Computed values

Compound, Symmetry, Theory, ΔE(VB1–VB2) [eV]
monoclinic Li2HfS3, No. 15, r2SCAN meta-GGA, 0.06